Crystal & Space group & System & Functional & Remark & Result \\
\hline
Sc$_{2}$GaAl$_{2}$N$_{5}$ & Imm2, No. 44 & - & hybrid DFT (HSE06) & - & lattice constant a 3.244 Å; lattice parameter b 3.244 Å; unit-cell parameter c 23.04 Å \\
CdS(11-20) surface & R3m, No. 160 & thickness t = 6.2 Å & DFT (LDA) & doubtful: it includes the strain energy of another functional's geometry & E$_{surf}$ 0.52 J/m2 \\
Sr$_{3}$Cu$_{2}$O$_{5}$(010) surface & Immm, No. 71 & thickness t = 7.8 Å & DFT (r2SCAN) & - & ⟨d$_{NN}$⟩ 2.081 Å; distance between the top and bottom atomic planes of the slab 6.348 Å; shortest nearest-neighbor distance 1.867 Å \\
VCo$_{7}$ & Fm-3m, No. 225 & - & DFT (r2SCAN) & doubtful & lattice constant a 7.062 Å \\
Ta$_{3}$WC$_{3}$(11-20) surface & R3m, No. 160 & thickness t = 4.6 Å & r²SCAN+SOC & - & WF 4.05 eV \\
Ag$_{4}$TeO$_{4}$S & P2$_{1}$3, No. 198 & point defect $\mathrm{Se_{S}}$, sublattice concentration 1/4 & DFT-PBEsol & - & substitution energy E$_{sub}$ 3.17 eV \\
CrMnAl & I4mm, No. 107 & point defect $\mathrm{Nb_{Cr}}$, sublattice concentration 1/9 & hybrid DFT (HSE06) & - & substitution energy E$_{sub}$ -0.70 eV \\
Rh$_{2}$Co$_{5}$RuNi$_{4}$ & Cm, No. 8 & - & DFT (r2SCAN) & - & density of states N(E) averaged over approximately E$_{F}$ ± 0.4 eV 0.902 states/eV per atom; spin polarisation of the electronic states near the Fermi level -49.35 %; maximum local spin moment 2.075 μ_B \\
Ir4SeO7 & R-3 & close pair & PET-OMat-S (machine-learned potential) & - & pair association energy (negative favors association) -1.246 eV \\
SrMgIn$_{2}$Al & I-4m2, No. 119 & point defect $\mathrm{Cd_{Mg}}$, sublattice concentration 1/5 & TM & doubtful: it includes the strain energy of another functional's geometry & substitution energy E$_{sub}$ 0.12 eV \\
Sr$_{2}$MgPt$_{4}$Ga$_{3}$ & P-4m2, No. 115 & neutral point defect $\mathrm{V_{Ga}}$ (8-fold site), 40-atom cell, chemical potentials of the pure elements & rMS-RPBEl & doubtful: it includes the strain energy of another functional's geometry & defect formation energy 1.91 eV \\
Ta$_{6}$Fe$_{7}$(10-11) surface & R-3m, No. 166 & thickness t = 8.2 Å & DFT-PBEsol & - & density of states N(E) averaged over approximately E$_{F}$ ± 0.2 eV 1.328 states/eV per atom; spin polarisation of the electronic states near the Fermi level -7.69 %; maximum local spin moment 2.112 μ_B \\
Pd$_{5}$CuAs & P4/mmm, No. 123 & point defect $\mathrm{Si_{As}}$, sublattice concentration 1/4 & DFT-PBEsol & - & substitution energy E$_{sub}$ -0.82 eV \\
ReVW$_{2}$S$_{8}$ & Imm2 & neutral antisite rhenium on the sulfur sublattice (site 4 of 4), 24-atom supercell, elemental reference states & r²SCAN+rVV10 & - & defect formation energy 5.95 eV \\
TaSn$_{2}$SSe$_{5}$ & P3m1, No. 156 & neutral point defect $\mathrm{S_{Se}}$ (site 2 of 5), supercell of 36 atoms & r²SCAN+D3(BJ) & - & density of states N(E) averaged over approximately E$_{F}$ ± 0.4 eV 0.234 states/eV per atom \\
Ag$_{8}$In$_{3}$ & C2/m, No. 12 & - & DFT-PBEsol & - & mean atomic volume 17.9 Å³/atom \\
UCuGa & P63/mmc & (10-10) surface, 4.0 Å film & PBEsol+SOC & - & net magnetization 0.88 μB/atom \\
SrZrO$_{3}$(010) surface & C2/c, No. 15 & thickness t = 10.0 Å & r²SCAN+D3(BJ) & - & conduction band minimum below the vacuum level 1.32 eV \\
TmFe4Si2 & P4_2/mnm, no. 136 & (100) surface plane, film thickness 6.9 Å & PBEsol+DMFT & 4f levels left out & calculated band gap 0.00 eV \\
RaF$_{2}$(311) surface & Fm-3m, No. 225 & thickness t = 9.5 Å & DFT (r2SCAN) & - & E$_{surf}$ 0.72 J/m2 \\
SrAu$_{2}$Ga$_{2}$Sn(11-20) surface & P-3m1, No. 164 & thickness t = 4.5 Å & DFT (r2SCAN) & - & ⟨d$_{NN}$⟩ 2.741 Å; distance between the top and bottom atomic planes of the slab 3.408 Å; shortest nearest-neighbor distance 2.552 Å \\
ZrMoSi(100) surface & Pnma, No. 62 & thickness t = 3.5 Å & PBEsol+DMFT & - & largest long-lived d-shell local moment in the paramagnetic state 0.139 μ_B; maximum equal-time d-shell moment 1.792 μ_B; effective mass enhancement 1.069 \\
SrFe2PAs & I4mm & Sn substituting for As, 1 in 5 & DFT-PBEsol & - & density of states N(E) averaged over approximately E$_{F}$ ± 0.4 eV 0.672 states/eV per atom \\
Na$_{2}$FeBr$_{4}$ & Cmmm, No. 65 & - & PBEsol+DMFT & - & largest long-lived d-shell local moment in the paramagnetic state 3.889 μ_B; maximum equal-time d-shell moment 3.904 μ_B \\